Calculated properties

crystal  symmetry  system  theory  remark  result
aqueous conversion of [Zr(C4H4O6)(OH)(H2O)4]⁺ (pentagonal bipyramidal, singlet, ligand bound by 1 alcohol O and 1 carboxyl O, protonated at alcohol O and carboxyl O) to [Zr(C4H4O6)(OH)(H2O)5]⁺ (square antiprismatic, singlet, ligand bound by 1 alcohol O and 1 carboxyl O, protonated at alcohol O and carboxyl O)  -  balanced by liquid water; ligand, in any protonation state: L-tartrate  ωB97M-V/SMD//B3LYP-D4 with 12 explicit outer waters and a learned potential's vibrations  not checked against measurements; unsure by about 10 kJ/mol  Gibbs energy change under standard-state conditions at 25 °C 17.0 kJ mol⁻¹
β-Si3N4(0001) functionalized with NH2 at 6.0/nm² and NH at 6.0/nm²  -  band of the N-H stretch of weakly hydrogen-bonded NH bonded to two Si (2 modes per cell) at the reacting site after the step N-H* + N-Hf(NH2)3* → (N)2Hf(NH2)2* + NH3 (earlier: HfCl4 binds at N-H and loses Cl as HCl, then NH3 replaces the grafted group's Cl with NH2, releasing HCl (three times)), 1.5 nm² supercell  r2SCAN+rVV10  such values missed their lab check in r2SCAN+rVV10; the product may have lower forms; rough for a hydrogen-bonded group  Morse-estimated fundamental ν_01 3265 cm^-1
In-Ga-Zn oxide (amorphous, 5:1:6 metal atomic ratio)  -  In atom (with a share of the trapped electrons; neighbours O at 2.06, 2.13 and 2.15 Å; nearest metal In at 2.73 Å; 2.67 Å from the defect) at interstitial H (charge -1; as a hydroxyl; nearest metals Zn at 2.6 Å, In at 2.7 Å, Ga at 2.8 Å, Zn at 2.8 Å and In at 2.8 Å)  HSE06 on r2SCAN geometries  such values missed their lab check, which had only other elements; a learned potential made the glass; it may ionize in a larger cell; metals trap two of the electrons, and in HSE06 such forms are almost never as stable as charge +1; the sign means little, as η is near 1  ¹¹⁵In nuclear quadrupole coupling constant (C_Q) 241 MHz; EFG asymmetry parameter η 0.96
the aqueous cleavage of the Ge-Ge bond of GeH3-GeH3 (a cluster model of germanium) by HF2⁻ with NH4⁺  -  3 further explicit waters, etchant at 1 mol/L, its parts already together, direct path with no adduct  B3LYP-D4/C-PCM  this method missed its lab check; ωB97M-V's barriers for Ge and SiGe are far above those from measured etch rates  ΔG(lower → upper point) at T = 25 °C using the barrier-determining pair from ωB97M-V 156.3 kJ mol⁻¹
the transition state of the gas-phase oxidative addition RhCp(CO) + H2S → RhHCp(SH)(CO)  -  singlet path  ωB97X-D3(BJ)  -  interatomic distance R(S-H) of the cleaving bond 1.39 Å; Mayer bond order of the breaking S–H bond 0.83; incipient Rh–S bond distance 2.42 Å; Mayer bond index for the forming Rh-S bond 0.55; incipient Rh–H bond distance 2.07 Å; Mayer bond index for the forming Rh-H bond 0.13
a-InGaZnO4 (low density, 5.24 g/cc)  -  O atom (neighbours Ga at 1.92 Å (which has 4 O), In at 2.16 Å (4 O), In at 2.37 Å (6 O), Zn at 2.37 Å (4 O); 2.19 Å from the defect) at an O vacancy (charge +2; the missing O was bonded to 1 In and 2 Ga; nearest metals Ga at 1.9 Å, Ga at 2.0 Å, In at 2.6 Å, In at 3.0 Å and Zn at 3.5 Å)  r2SCAN with a full core hole  such values missed their lab check; a learned potential made the glass  O K-edge onset energy relative to that of the same atom in the defect-free cell 0.49 eV; O K-edge NEXAFS centroid shift referenced to the same atom without the defect -0.40 eV
GaP (space group F-43m) doped with 7.7×10²⁰ cm⁻³ Te occupying 3.12% of the P sublattice  -  neutral dopants arranged periodically, fixed undoped r2SCAN cell, without spin-orbit interaction  LAK on r2SCAN geometries  not checked against measurements  free-electron count per dopant 1
near-interface V_O–N defect in the o-Hf0.5Zr0.5O2(100)/a-Al2O3 stack  -  in the amorphous Al2O3, 0.0 Å away from interface 1  r²SCAN  one site in one model; one charge is only metastable; the glass itself may hold the carrier; includes a wider rearrangement of the stack; its depth differs with its charge; the same calculation in HSE06 missed its lab check  (+5/+4) charge transition level above the VBM of orthorhombic Hf0.5Zr0.5O2 0.29 eV
a Ge dangling bond (backed by three Ge) near the interface of GeO2 on Ge(001)  -  1.5 Å into the Ge from interface 2, total charge 0, reaction: Ge• + HF → Ge-F + H  RPBE + transition-state theory with a kT/h prefactor  one path at one site in one model; the released atom ends up bonded, not free; not checked against measurements  lg(k_f/s⁻¹), ZPE-corrected, at 125 °C -2.4; lg(k_f/s⁻¹), ZPE-corrected, at 400 °C 4.1; log10(k_rev/s⁻¹) with zero-point energy correction at 125 °C 10.3; log10(k_rev/s⁻¹) with zero-point energy correction at 400 °C 11.6
4H-SiC  P63mc  C on Si's site next to Mg on Si's site, 4H polytype, charge 0, spin 1, on the hexagonal site of Si and the quasi-cubic site of Si, about C1 symmetry, nucleus: C with 3 C at 1.42 to 1.56 Å, part of the defect, 2.72 Å from the atom with the most spin  PBEsol on HSE06 geometries  the ground state is unsure  A_iso(¹³C) 4.67 MHz; axial component b of the carbon-13 hyperfine tensor (A∥ = a + 2b) -0.43 MHz; Voronoi spin population of the atom 0.000 electrons
β-Ga2O3  C2/m  Hf on Ga's site next to a vacancy of O, on the Ga site with 6 O neighbours at a mean 2.00 Å and the O site with 4 Ga neighbours at a mean 2.01 Å, net spin 1 μB at charge +2 and 0 μB at charge +1, in a metastable form at charge +2 and +1  HSE  one charge is never the lowest (negative U); the pair isn't bound at some charges; the host also self-traps holes; such barriers missed their lab check, and real ones can be far lower  classical barrier to hole trapping by the defect in charge state +1, from configuration-coordinate curves 0.28 eV; hole capture barrier from Marcus theory (initial charge state +1) 0.23 eV
Si0.5Ge0.5(100)-(2×1) with one Cl per dimer atom  -  etch step (*Si)SiCl3 + H(g) → *Si• + SiHCl3(g) (H• breaking the last Si-Si back bond; once the site has reacted with 2 Cl2), Si site, starting bond distances to Cl/Cl/Cl/Si = 2.05/2.06/2.06/2.46 Å, 1.22 nm² cell  rev-vdW-DF2//r2SCAN+rVV10  not checked against measurements; includes the strain of a crowded layer; one random arrangement of the alloy  binding energy of the reactant on the surface before reaction (negative if bound) -0.06 eV; reaction energy from the separated reactants to the separated products -3.22 eV; reaction energy to the adsorbed products, referenced to the separated reactants, excluding desorption -3.51 eV; product desorption energy 0.29 eV
ZnTe  -  N replacing Te (NTe), defects of charge -1 at 1 × 10²⁰ cm⁻³, no scattering by free electrons or holes  HSE06 (partly with r2SCAN force constants) + T-matrix and Boltzmann transport  the same calculation in r2SCAN missed its lab check on dopants that give free carriers; the defect's scattering is probably a little low  lattice contribution to thermal conductivity at 300 K including boundary scattering with L_b = 20 nm 2.27 W/m-K; lattice contribution to thermal conductivity at 300 K including boundary scattering with L_b = 100 nm 4.47 W/m-K; lattice contribution to thermal conductivity at 300 K including boundary scattering with L_b = 1000 nm 8.73 W/m-K
monoclinic HfO2  P2_1/c, #14  Sc replacing Hf (ScHf), charge +1, spin 1, about C1 symmetry, nucleus: O with 3 Hf at 2.05 to 2.20 Å, 4.03 Å from the atom with the most spin  HSE  a lower, rearranged state exists  atomic p spin population ρ_p (PAW sphere) 0.090 electrons
surface reaction (CH3)2NNH2* → CH3N(CH2)NH2* + H* on the (111) face of iridium at an initial methylcyclopentadienyl (MeCp) coverage of 1.9 nm⁻²  -  1.61 nm² surface supercell  r2SCAN+rVV10//rev-vdW-DF2  the same calculation in rev-vdW-DF2 missed its lab check on clean surfaces' barriers  activation energy from the adsorbed reactant 0.75 eV
hexafluoroacetylacetone (enol) adsorbed on GaN(0001), with NH2 on three in four of the top Ga atoms and NH3 on the rest  -  coverage 0.95 per nm², intact  HSE06-D3//r2SCAN+rVV10  not checked against measurements; the slab has an unscreened polarization field; at best metastable, as a reacted form is lower in r2SCAN+rVV10  E_ads (negative for stable adsorption) -0.54 eV
indium gallium oxide (amorphous, 1 In per 1 Ga)  -  O atom (neighbours Ga at 1.87 Å (which has 5 O), In at 2.13 Å (6 O), In at 2.20 Å (6 O), In at 2.31 Å (6 O)), melt-quench model no. 7, without defects  LAK ΔSCF on r2SCAN geometries  not checked against measurements; a learned potential made the glass  O 1s core-level binding energy shift relative to the O average in the defect-free film -0.13 eV
adsorbed Si2Cl6 on the mixed Co/Si-terminated (100) surface of CoSi with an ethylcyclopentadienyl (EtCp) precoverage of 1.9 per nm²  -  1.56 nm² surface supercell  RPBE//rev-vdW-DF2  the same calculation in rev-vdW-DF2 missed its lab check on clean surfaces  adsorption energy (negative values indicate binding) 0.66 eV
gaseous Zn(dmae)2  -  name: bis(2-dimethylaminoethoxo)zinc  binary-encounter-Bethe (BEB) theory on G0W0 levels//ωB97X-D3(BJ)  not checked against measurements  total electron ionization cross section at 70 eV 33.0 Å²; total electron ionization cross section at 100 eV 33.1 Å²; total electron ionization cross section at 200 eV 27.8 Å²; total electron ionization cross section at 500 eV 17.2 Å²; total electron ionization cross section at 1000 eV 10.7 Å²
AlN  P6_3mc, #186  As on N's site at the threading edge (a-type) dislocation, Burgers vector 1/3⟨11-20⟩, line along [0001], glide plane (1-100), core structure: 4 ring, one defect per 10.0 Å of line  r²SCAN  this method missed its lab check in Si; the clean core has a lower form, which was corrected for; the core shifts or is rebuilt, so it depends on the defects' spacing  binding energy to the dislocation in charge state 0 (positive = attractive) 4.56 eV; binding energy to the dislocation in charge state +2 (positive = attractive) 6.49 eV; binding energy to the dislocation in charge state +1 (positive = attractive) 4.83 eV
Re(0001) with adsorbed O2 and no other surface species or termination layer  -  coverage 0.95 per nm², reacted: split into 2 × O (on Re), 1 O-O bond opened  RPBE  the same calculation in r2SCAN+rVV10 missed its lab check; other products may be lower  reactive adsorption energy E_ads vs. gas-phase adsorbate (more negative = stronger binding) -6.42 eV
F_O in amorphous Ga-Zn oxide (Ga:Zn = 1:5)  -  at an O site with original Zn–O bond lengths of 1.89, 1.94, 1.96 and 2.19 Å  DD-PBE0  a learned potential made the glass; not checked against measurements; one site in one model  Fermi level, counted upwards from the conduction band minimum, at which the ion takes two electrons and parts into a neutral O vacancy and a distant ion (charge +1) -0.42 eV
second intermediate in the aqueous cleavage of the Si-Si bond of Si(OH)3-Si(SiH3)3 (a cluster model of silicon) by OH⁻  -  3 further explicit waters, etchant at 1 mol/L, associative path; at this point: with the bond broken and a new group on the center  B3LYP-D4/C-PCM  -  Si-Si bond distance (bond to the leaving group) 4.031 Å
bare Cu2O(111)  -  etch step CF4(g) → CF3 (near the surface, with no covalent bond to it) + F (on 1 Cu), with the surface's Cu-Cu and Cu-Cu formed (CF4 breaking its C-F bond), 1.24 nm² cell  r2SCAN+rVV10  the surface is metastable, as it has a lower form  E_HOMO (slab, before reaction, vs. vacuum) -5.20 eV; vacuum-aligned LUMO level of the starting slab -4.31 eV; outward dipole moment of the cell at the TS relative to the unreacted surface -0.08 e Å